Compound, Symmetry, Case, Functional, Result
Mg1 O6 Si2 Sn1, #146, "two-dimensional crystal, 1 layer", HSE06+D3, mean distance to the nearest neighbour 1.823 Å; height between the outermost atoms 3.583 Å; lattice constant a 4.744 Å
Ir1 Pt1 Si2 Zr2(100), #31, 5.8 Å film, r2SCAN, mean distance to the nearest neighbour 2.498 Å; distance between the film's outermost nuclei 4.303 Å; shortest distance between two atoms 2.302 Å
ScCo, Pm-3m, "(110) surface, 8.7 Å film", r2SCAN, mean distance to the nearest neighbour 2.644 Å; distance between the film's outermost nuclei 6.608 Å; shortest distance between two atoms 2.625 Å
Se4 Sn1 Tl2 Zn1(100), #121, 12.0 Å film, HSE06, mean distance to the nearest neighbour 2.726 Å; distance between the film's outermost nuclei 10.76 Å; shortest distance between two atoms 2.488 Å
Cd3ZnSTe3, R3m, "(11-20) surface, 6.6 Å film", HSE06, mean distance to the nearest neighbour 2.618 Å; distance between the film's outermost nuclei 5.023 Å; shortest distance between two atoms 2.467 Å
Ir8 Mg1(110), #139, 11.5 Å film, r2SCAN, mean distance to the nearest neighbour 2.651 Å; distance between the film's outermost nuclei 9.435 Å; shortest distance between two atoms 2.624 Å
Al1 Ca1 Pt1(10-10), #189, 17.8 Å film, r2SCAN, mean distance to the nearest neighbour 2.713 Å; distance between the film's outermost nuclei 17.04 Å; shortest distance between two atoms 2.507 Å
Sr2Nb2O7, C2/m, "(110) surface, 5.6 Å film", HSE06, mean distance to the nearest neighbour 1.938 Å; distance between the film's outermost nuclei 4.606 Å; shortest distance between two atoms 1.806 Å
Ge1 Pt1 Zr2(100), #11, 10.2 Å film, r2SCAN, mean distance to the nearest neighbour 2.665 Å; distance between the film's outermost nuclei 8.786 Å; shortest distance between two atoms 2.563 Å
Fe3 Ni1 Pt2(101), #123, 10.3 Å film, r2SCAN, mean distance to the nearest neighbour 2.500 Å; distance between the film's outermost nuclei 9.493 Å; shortest distance between two atoms 2.385 Å
Ni2AuIn2, P4/mbm, "(101) surface, 12.0 Å film", r2SCAN, mean distance to the nearest neighbour 2.542 Å; distance between the film's outermost nuclei 11.39 Å; shortest distance between two atoms 2.399 Å
Al3 Cu8(100), #12, 11.9 Å film, r2SCAN, mean distance to the nearest neighbour 2.514 Å; distance between the film's outermost nuclei 11.23 Å; shortest distance between two atoms 2.426 Å